DFT results

hybrid DFT (HSE06) gives La2Pd6B (P-3m1) a calculated band gap of 0.00 eV.
DFT (r2SCAN) gives a neutral missing Ga atom (v_Ga) (site 2 of 3) in Ba2Zn3Ga4Sn (No. 115) (30-atom cell, μ_i = μ_i(pure element)) a defect formation energy of 0.92 eV.
DFT (r2SCAN) gives Ag5Al2(10-11) (No. 166) (film thickness 10.0 Å) (remark: doubtful: the cells may differ in a second way, such as a distortion that only some of them made, so their differences needn't come from the stated change) a work function of 4.25 eV.
DFT (r2SCAN) gives Mn on the Fe site (Mn_Fe) in Zr3FeSi3 (No. 12) (1 in every 6 substituted) a substitution energy of 0.17 eV.